First-principles data

Y$_{4}$Ir$_{3}$Au (P4/mmm); DFT (PBEsol); E$_{f}$ -0.8 eV/atom